formula  symmetry  method  electron effective mass m* [m_e]
AgAlS4Sn  No. 82  GGA-PBEsol  0.24
Cs4FI3  No. 221  DFT-LDA  0.35
ordered Cs0.5Rb1.5S  No. 115  DFT-LDA  0.32
CdGe2Br6  C2/m  SCAN+rVV10  0.49